First-principles data

Formula  Case  Functional  Remark  Result
gaseous Ir(iPr-amd)(CO)⁺  doublet, cation of: carbonyl(N,N'-diisopropylacetamidinato)iridium  ωB97X-D3(BJ)  -  shortest centre–ligand Ir–N bond distance 1.878 Å; longest centre–ligand distance r$_{max}$(Ir–N) 2.066 Å; r(Ir-C) (center to ligand) 1.894 Å; θ$_{min}$(C–Ir–N) 103 deg; max. bond angle C-Ir-N 169 deg; nitrogen–iridium–nitrogen angle 65 deg
gaseous Ir(Me-amd)2  name: bis(N,N'-dimethylacetamidinato)iridium  ωB97X-D3(BJ)  -  shortest centre–ligand Ir–N bond distance 2.035 Å; longest centre–ligand distance r$_{max}$(Ir–N) 2.041 Å; narrowest N–Ir–N angle 63 deg; θ$_{max}$(N–Ir–N) 180 deg
gaseous Ir(Me-amd)(CO)⁻  doublet, rearranged, anion of: carbonyl(N,N'-dimethylacetamidinato)iridium  ωB97X-D3(BJ)  -  d$_{min}$(Ir–N) 2.095 Å; d$_{min}$(Ir–C) 1.798 Å
gaseous Ir(iPr-amd)⁻  doublet, rearranged, anion of: (N,N'-diisopropylacetamidinato)iridium  ωB97X-D3(BJ)  a ground state's spin is unsure  d$_{min}$(Ir–N) 1.980 Å